Simulation summary

## zinc-blende ZnSe [F-43m], Ge on Zn's site, neutral
GGA-PBEsol results
remark: from a small supercell, whose images affect the defect strongly
on-site force constant of Ge (in any direction): 6.6 eV/Å²